DFT results

## Cu₂S₃SeSiZn(0 1 0) [No. 8], 7.4 Å film
PET-MAD-S 1.6 (machine-learned potential) results
surface energy: 0.58 J/m²

## Fe4GaAl5 [P4/mmm], (110) surface, 4.1 Å film
HSE06 results
magnetic moment: 1.04 μB per atom